Compound & System & Functional & Remark & d_min(H_molecule–Cu_surface) [Å] & net molecular charge in the adsorbed state (Bader partitioning) [e] \\
\hline
clean Cu(111) surface & tris(acetylacetonato)rhodium adsorbed, 1.48 nm² cell & r²SCAN+rVV10 & a lower, reacted state exists & 2.32 & -0.07 \\